1. Mg2Au in P4/nmm, (100) surface: r2SCAN meta-GGA work function 3.59 eV